- SeF [P1]: hybrid DFT (HSE06) calculated bandgap energy 2.45 eV
- BaPtBi₂ [Cmmm]: r2SCAN+rVV10 Ba 5p electron count per atom (filled states) 6.0, centroid of the occupied Ba 5p PDOS (EF = 0) -14.18 eV, Pt 5d electron count per atom (filled states) 9.2, centroid of the occupied Pt 5d PDOS (EF = 0) -3.42 eV, Bi 6s electron count per atom (filled states) 1.8, centroid of the occupied Bi 6s PDOS (EF = 0) -11.28 eV
- Cr₆AlSi [Pm-3]: DFT (r2SCAN) shear modulus G 123 GPa, elastic modulus 248 GPa, Poisson ratio 0.01, volumetric mass density 6.14 g/cm^3, bulk modulus 84.3 GPa, universal elastic anisotropy (AU) 0.01
- Ba₂PdAs₂ [C2/m]: r2SCAN+rVV10 average partial charge on barium by Bader partitioning 1.29 e, average partial charge on palladium by Bader partitioning -0.54 e, average partial charge on arsenic by Bader partitioning -1.02 e
- Sr₂RuTaO₆ [Fm-3m]: DFT (r2SCAN) Im ε_inter at ħω = 3 eV 4.0, Im ε_inter at ħω = 5 eV 0.34
- Sc6NiGa5 [Cmmm]: DFT (r2SCAN) average partial charge on scandium by Bader partitioning 1.41 e, average partial charge on nickel by Bader partitioning -1.39 e, average partial charge on gallium by Bader partitioning -1.42 e
- Tl₂PbHgCl₄ [C2/m]: r2SCAN+rVV10 energy above the ground-state hull 52 meV atom⁻¹, E_coh 2.84 eV/atom, volumetric mass density 6.74 g/cm^3, formation energy per atom including spin-orbit coupling -1.021 eV/atom
- P₂S₃ [P2₁/c]: r2SCAN+rVV10 average Bader volume of P 17.9 Å^3, average Bader volume of S 25.8 Å^3